Computed values

tetragonal Au1 Cl4 K2 (P4/mmm, no. 123) / r2SCAN / largest normal-mode wavenumber at the simulation cell's Brillouin-zone center: 274.4 cm^-1
ZrTiNi2Ge2 (R3m) / HISS / largest normal-mode wavenumber at the simulation cell's Brillouin-zone center: 306.0 cm^-1
monoclinic indium(III) bromide (InBr3) (C2/m, no. 12) / HSE06+D3 / largest normal-mode wavenumber at the simulation cell's Brillouin-zone center: 205.4 cm^-1
CdHfO3 (R3c) / r2SCAN / largest normal-mode wavenumber at the simulation cell's Brillouin-zone center: 772.3 cm^-1
tetragonal Mn1 Os1 Si4 (P4/mmm, no. 123) / PET-OMat-S (machine-learned potential) / largest normal-mode wavenumber at the simulation cell's Brillouin-zone center: 529.2 cm^-1
trigonal In5 S4 Tl3 (P3m1, no. 156) / HSE06 / largest normal-mode wavenumber at the simulation cell's Brillouin-zone center: 210.9 cm^-1 / energy of mixing ΔE_mix (reference states: In2S and Tl2S, both in space group P-3m1): -10.39 meV atom⁻¹
orthorhombic Fe4 Pd1 Pt3 (C222, no. 21) / SevenNet-l3i5 (machine-learned potential) / largest normal-mode wavenumber at the simulation cell's Brillouin-zone center: 227.6 cm^-1 / energy of mixing ΔE_mix (reference states: FePt and FePd, both in space group I41/amd): -5.300 meV atom⁻¹
CaSn2Se2S (Amm2) / PBEsol / largest normal-mode wavenumber at the simulation cell's Brillouin-zone center: 210.5 cm^-1
cubic perovskite barium stannate / HSE06 / largest normal-mode wavenumber at the simulation cell's Brillouin-zone center: 770.6 cm^-1
monoclinic Ba1 Bi2 O2 Se3 Sr1 (Cm, no. 8) / HSE06 / largest normal-mode wavenumber at the simulation cell's Brillouin-zone center: 559.5 cm^-1 / energy of mixing ΔE_mix (reference states: Sr2Bi2O2Se3 and Ba2Bi2O2Se3, both in space group C2/m): 4.046 meV atom⁻¹
triclinic Al1 Cl1 I2 (P1, no. 1) / r2SCAN+D3(BJ) / largest normal-mode wavenumber at the simulation cell's Brillouin-zone center: 361.7 cm^-1
monoclinic Ge1 Si1 Sn1 (Cm, no. 8) / PET-MAD-S 1.6 (machine-learned potential) / largest normal-mode wavenumber at the simulation cell's Brillouin-zone center: 435.3 cm^-1 / energy of mixing ΔE_mix (reference states: Ge2Si and Sn2Si, both in space group Imma): 4.644 meV atom⁻¹
monoclinic Al4 S3 Te1 (Cm, no. 8) / r2SCAN+D3(BJ) / largest normal-mode wavenumber at the simulation cell's Brillouin-zone center: 481.4 cm^-1 / energy of mixing ΔE_mix (reference states: AlTe and AlS, both in space group P-3m1): 46.30 meV atom⁻¹
monoclinic Ag2 S1 Se1 (Cm, no. 8) / PET-OMat-S (machine-learned potential) / largest normal-mode wavenumber at the simulation cell's Brillouin-zone center: 265.6 cm^-1 / energy of mixing ΔE_mix (reference states: AgSe and AgS, both in space group C2/m): 0.285 meV atom⁻¹
ZnGa2SiAs2P2 (Fmm2) / r2SCAN / largest normal-mode wavenumber at the simulation cell's Brillouin-zone center: 450.8 cm^-1 / energy of mixing ΔE_mix (reference states: ZnGa2SiAs4 and ZnGa2SiP4, both in space group I-42m): 8.128 meV atom⁻¹
cubic Ca2 Nb1 O6 Sc1 (Fm-3m, no. 225) / MACE-MPA-0 (machine-learned potential) / largest normal-mode wavenumber at the simulation cell's Brillouin-zone center: 862.4 cm^-1
monoclinic As2 Ge1 Mg1 O8 (C2/m, no. 12) / PBEsol / largest normal-mode wavenumber at the simulation cell's Brillouin-zone center: 933.6 cm^-1
monoclinic titanium disulfide (TiS2) (Cm, no. 8) / r2SCAN+D3(BJ) / largest normal-mode wavenumber at the simulation cell's Brillouin-zone center: 409.4 cm^-1
orthorhombic Cd1 S2 Zn1 (Pmc21, no. 26) / PBEsol / largest normal-mode wavenumber at the simulation cell's Brillouin-zone center: 323.9 cm^-1 / energy of mixing ΔE_mix (reference states: CdS and ZnS, both in space group P63mc): 10.10 meV atom⁻¹
orthorhombic Al4 P3 Sb1 (Pmm2, no. 25) / PET-OMat-S (machine-learned potential) / largest normal-mode wavenumber at the simulation cell's Brillouin-zone center: 421.8 cm^-1
monoclinic Nb2 Ru1 (C2/m, no. 12) / MACE-MPA-0 (machine-learned potential) / largest normal-mode wavenumber at the simulation cell's Brillouin-zone center: 248.0 cm^-1
LiCu2Rh3S6 (R-3) / HSE06 / largest normal-mode wavenumber at the simulation cell's Brillouin-zone center: 364.5 cm^-1
Be3ZnTe4 (P-43m) / PBEsol / largest normal-mode wavenumber at the simulation cell's Brillouin-zone center: 500.2 cm^-1 / energy of mixing ΔE_mix (reference states: ZnTe and BeTe, both in space group F-43m): 16.82 meV atom⁻¹
monoclinic Sb1 Se1 Y2 (C2/m, no. 12) / MACE-MPA-0 (machine-learned potential) / largest normal-mode wavenumber at the simulation cell's Brillouin-zone center: 184.0 cm^-1
cubic Cu4 Pd1 Sc1 (F-43m, no. 216) / PBEsol / largest normal-mode wavenumber at the simulation cell's Brillouin-zone center: 350.5 cm^-1 / Poisson's ratio (Hill): 0.322 / longitudinal wave velocity of the polycrystalline aggregate: 5.259 km s⁻¹ / polycrystalline transverse sound velocity: 2.696 km s⁻¹ / Debye temperature from elastic wave velocities: 380.5 K
cubic As1 Ga8 Sb7 (F-43m, no. 216) / r2SCAN / largest normal-mode wavenumber at the simulation cell's Brillouin-zone center: 225.4 cm^-1 / energy of mixing ΔE_mix (reference states: GaAs and GaSb, both in space group F-43m): 15.75 meV atom⁻¹
tetragonal Ge3 Mg1 O4 (I4mm, no. 107) / r2SCAN+rVV10 / largest normal-mode wavenumber at the simulation cell's Brillouin-zone center: 646.9 cm^-1
trigonal P1 S2 Y3 (P-3m1, no. 164) / PET-OMat-S (machine-learned potential) / largest normal-mode wavenumber at the simulation cell's Brillouin-zone center: 301.0 cm^-1
monoclinic As1 Ga1 In3 N1 P2 (Pm, no. 6) / GFN1-xTB (tight binding) / largest normal-mode wavenumber at the simulation cell's Brillouin-zone center: 407.3 cm^-1
BeCu2GeSe4 (I-42m) / r2SCAN / largest normal-mode wavenumber at the simulation cell's Brillouin-zone center: 491.0 cm^-1
tetragonal Hf2 O8 Si1 Ti1 (I-4m2, no. 119) / PBEsol / largest normal-mode wavenumber at the simulation cell's Brillouin-zone center: 962.3 cm^-1 / energy of mixing ΔE_mix (reference states: HfSiO4 and HfTiO4, both in space group I41/amd): 9.638 meV atom⁻¹
orthorhombic Bi4 Br2 Cl1 I1 S4 (Fmm2, no. 42) / HSE06+D3 / largest normal-mode wavenumber at the simulation cell's Brillouin-zone center: 289.7 cm^-1